Calculated properties

Calculations on Zr<sub>2</sub>VC in P6<sub>3</sub>/mmc, hexagonal with r2SCAN+D3(BJ)-ATM yield a magnetization M of 0.38 μ_B/atom.